DFT results

When CeRhSi [Pnma] is calculated with r2SCAN shifted to the HSE06 gap, the static refractive index n(0) is 7.85, the high-frequency dielectric constant is 61.7, the n at 589 nm is 3.61, the Δn (long-wavelength limit) is 0.824, the 589 nm birefringence is 1.069 and the direct-transition absorption onset at α = 1 × 10⁴ cm⁻¹ is 0.36 eV.

We ran r2SCAN shifted to the HSE06 gap on Ag₂CuRhF₆ [P2₁/c] and found that its static refractive index n(0) is 2.51, its high-frequency dielectric constant is 6.31, its n at 589 nm is 4.83, its Δn (long-wavelength limit) is 0.013, its 589 nm birefringence is 0.071 and its direct-transition absorption onset at α = 1 × 10⁴ cm⁻¹ is 1.96 eV.

When K3Li2RuF9 [P-3m1] is calculated with r2SCAN shifted to the HSE06 gap, the static refractive index n(0) is 1.52, the high-frequency dielectric constant is 2.32, the n at 589 nm is 1.55, the Δn (long-wavelength limit) is 0.000, the 589 nm birefringence is 0.015 and the direct-transition absorption onset at α = 1 × 10⁴ cm⁻¹ is 2.47 eV.

When RbPd₂F₅ [Imma] is calculated with r2SCAN shifted to the HSE06 gap, the static refractive index n(0) is 1.75, the high-frequency dielectric constant is 3.06, the n at 589 nm is 1.82, the Δn (long-wavelength limit) is 0.078, the 589 nm birefringence is 0.090 and the direct-transition absorption onset at α = 1 × 10⁴ cm⁻¹ is 2.74 eV.